Simulation summary

- amorphous InGaZnO4, Zn atom (bonded to 5 O; 2.78 Å from the defect) at an O vacancy (charge +2; the missing O was bonded to 1 In and 2 Ga; nearest metals Ga at 1.9 Å, Ga at 2.2 Å, In at 2.3 Å, Zn at 2.8 Å and Zn at 2.9 Å): LAK on r2SCAN geometries (remark: such values missed their lab check; a learned potential made the glass) electric quadrupole interaction constant C_Q(⁶⁷Zn) -17.3 MHz
- clean (0001) surface of Ru, reaction TaCl5 → TaCl4* + Cl* (dissociative adsorption), cell cross-section 1.01 nm² parallel to the surface: rev-vdW-DF2//r2SCAN+rVV10 (remark: r2SCAN+rVV10 missed its lab check on barriers) activation energy from the adsorbed state 0.11 eV, saddle-point energy relative to the separated reactants -3.36 eV, reverse activation energy 0.03 eV, overall reaction barrier, maximum energy rise from any state to a subsequent state 0.11 eV
- diamond cubic Si (Fd-3m), Ag on Si's site, charge -1, spin 1, about C3v symmetry, nucleus: Si with 3 Si at 2.32 Å and 1 Ag at 2.41 Å, 2.41 Å from the atom with the most spin: HSE06 (remark: the ground state is unsure; rough, as it's sensitive to the k-mesh; the isotropic part lacks core polarization) ²⁹Si Fermi contact term 14.8 MHz, anisotropic HF interaction constant b for ²⁹Si (defined by A∥ = a + 2b) 0.40 MHz
- dissociative electron attachment to gas-phase TeCl2 yielding Cl⁻ and TeCl: PBE0-D3(BJ)//ωB97X-D3(BJ) (remark: not checked against measurements) minimum energy thermochemically required for the reaction at 0 K -0.96 eV
- bare Rh(111), surface Rh atom (bonded to 9 Rh, and to O of the adsorbate; level with the adsorbate-free surface's top heavy atom) beside intact adsorbed RuO4, coverage 1.01 per nm²: PBEsol ΔSCF on r2SCAN+rVV10 geometries (remark: its lab check passed, but had no case like this; partly dissociated, with a bond stretched by over 18%; at best metastable, as a reacted form is lower) Rh 3d5/2 core-level binding energy (CLBE, Fermi-level reference, aligned to one measured peak) 306.79 eV, rhodium 3d5/2 core-electron binding energy shift (ΔCEBE) from the same level in the substrate -0.43 eV
- AlN, H–O complex (H(i)–O(N)), charge 0, Cs symmetry, local vibrational mode: the highest of 3: RPBE at r2SCAN's lattice harmonic wavenumber 1891 1/cm
- SiH2OC(CH3)(CHC(CH3)(O))(a) → SiHOC(CH3)(CHC(CH3)(O))(a) + H(a) on molybdenum(111): RPBE//rev-vdW-DF2 (remark: not checked against measurements) ΔEr (each adsorbed species calculated separately) -0.24 eV
- individual O atom on a suspended single-layer h-BN membrane with an isolated nitrogen monovacancy, the relaxed defect's two sides differ, and one is called the upper, where it lands from below: r2SCAN+rVV10 height above the sheet's mid-plane -0.08 Å, net Bader charge of oxygen -1.66 e, magnetic moment in the PAW sphere of O 0.03 μB, d_min(guest O–sheet B) 1.44 Å, maximum displacement d_max of any atom in the sheet 0.49 Å, total magnetization 1 μB
- TiAl3 (I4/mmm), B trapped at a vacancy of Ti, B next to 5 Al and 3 Ti, host Al displaced off the lattice sites, including the vacancy's formation, B taken from B2H6 with release of H2, removed Ti referred to the pure element: PBEsol on rescaled r2SCAN geometries (remark: not checked against measurements; a site further from the vacancy may bind it more) energy of solution ΔE_sol (ZPE not included) 3.37 eV, impurity solution energy after r2SCAN zero-point correction 3.00 eV
- the reaction Al(C2H5)* + H* → Al* + C2H6* on Al-terminated RuAl(100): rev-vdW-DF2 (remark: this method puts whole depositions too far uphill) ΔEr (each adsorbed species calculated separately) -0.28 eV
- NiAl(110) (clean surface), surface Ni atom (bonded to H, 6 Al and 4 Ni, and to Al of the adsorbate; level with the adsorbate-free surface's top heavy atom) beside intact adsorbed AlHMe2, adsorption density 1.08 nm⁻²: PBEsol ΔSCF on r2SCAN+rVV10 geometries (remark: its lab check passed, but had no case like this; partly dissociated, with a bond stretched by over 18%) Ni 2p3/2 core-level binding energy (CLBE, Fermi-level reference, aligned to one measured peak) 853.21 eV, nickel 2p3/2 core-electron binding energy shift (ΔCEBE) from the same level in the substrate 0.34 eV
- a parallel bilayer of WS2 in AbA BcB stacking, under a vertical pressure of 8 GPa, sites lettered from the bottom, anions in capitals: r2SCAN+rVV10 (remark: not checked against measurements) Ev(Γ) vs. top-surface vacuum level -5.173 eV, fraction of the VBM state localized on layer 1 from the bottom 44 %, fraction of the VBM state localized on layer 2 from the bottom 56 %, K-valley conduction band edge Ec relative to the vacuum level on the upper side -4.220 eV, CBM weight on layer 1 from the bottom 100 %, CBM weight on layer 2 from the bottom 0.00 %